DFT results

InBNSb (R3m), +1.5% uniaxial strain along [11-20] by PBEsol → mean transverse strain -0.355 %
LiLaZn4Ge4 (P4mm), +1.5% uniaxial strain along [110] by PBEsol → mean transverse strain -0.526 %
Mn6IrPd (P-6m2), +0.8% uniaxial strain along [0001] by PBE → mean transverse strain -0.221 %
In3GaSe4 (P3m1), +2% uniaxial strain along [1-100] by PBE+D3(BJ) → mean transverse strain -0.495 %
SrMnBi2 (I-4m2), +2.25% uniaxial strain along [110] by PBEsol → mean transverse strain -0.602 %
InCu2ScO4 (P-3m1), -2% uniaxial strain along [1-100] by PBE → mean transverse strain 0.487 %
ordered MnS0.5Se0.5 (P-6m2), -2% uniaxial strain along [1-100] by PBEsol → mean transverse strain 0.077 %
Ni2Fe2Mn (P4/mmm), -1.5% uniaxial strain along [001] by PBE (remark: doubtful) → mean transverse strain 0.676 %